First-principles data

PBE gives tetragonal W₂CoCu (space group P4/mmm, #123) (remark: doubtful: it includes the strain energy of another functional's geometry) a ΔEf of 0.25 eV per atom.
PET-OMat-S (machine-learned potential) gives monoclinic Fe₂Co₂Pd₃Ni (space group P2/m, #10) (biaxial ε∥ = -0.8%, (001) plane) a strain energy Es of 1.739 meV atom⁻¹ and a mean biaxial stress (tension positive) of -2.659 GPa.
rVV10 predicts that monoclinic MnBr₂ (space group C2/m, #12) (in the MnCl₂ lattice) has a ⟨dNN⟩ of 2.623 Å and a mean bond length between the Br site and its 3 nearest neighbours of 2.626 Å.
PBEsol gives Ta2MoHg (space group Fm-3m) (at 12 GPa) (remark: doubtful) a total DOS at the Fermi energy of 0.263 states/eV per atom and an average band velocity magnitude at EF of 2.483 10⁵ m/s.
PBEsol predicts that monoclinic PtPdSi₂ (space group P2₁/m, #11) (ε_[001] = +2.4%, uniaxial) has a unit-cell parameter a of 5.527 Å, a cell parameter along the b axis of 3.511 Å, a unit-cell edge length c of 6.110 Å, a ρ of 10.02 g cm⁻³, a ⟨dNN⟩ of 2.428 Å and a shortest Pt–neighbor distance in the first coordination shell of 2.435 Å.
PBE gives trigonal In₂O₃ (space group P3̄m1, #164) an elastic tensor component C33 of 82.52 GPa and an elastic tensor component C44 of 51.71 GPa.
PET-OMAD-S (machine-learned potential) gives trigonal MgZnO₂ (space group P3m1, #156) (ε_[11̄00] = -1.5%, uniaxial) an average volume per atom of 11.8 Å³/atom.
PBEsol gives MnCoPdNi (space group Pmmm) (-1% biaxial strain in the (001) plane) (remark: doubtful) an average band velocity magnitude at EF of 2.320 10⁵ m/s.
PET-OMAD-S (machine-learned potential) gives monoclinic Cd₄S₃Se (space group Cm, #8) (biaxial ε∥ = -3%, (001) plane) a strain energy Es of 10.21 meV atom⁻¹ and a mean biaxial stress (tension positive) of -2.166 GPa.
PBE gives CoAl7 (space group P-6m2) an average volume per atom of 15.4 Å³/atom.
HSE06 gives rhombohedral Ge₂ZrTiO₆ (space group R3m, #160) (ε_[0001] = +1.2%, uniaxial) a theoretical Eg^dir of 3.774 eV.
revPBE predicts that Ca2AgSn (space group Amm2) (-1.2% biaxial strain in the (100) plane) has a strain energy Es of 1.676 meV atom⁻¹ and a mean biaxial stress (tension positive) of -0.807 GPa.